DFT results

crystal & symmetry & theory & calculated bandgap [eV] \\
\hline
VPt2Te6 & C2/m & HSE06 hybrid DFT & 0.00 \\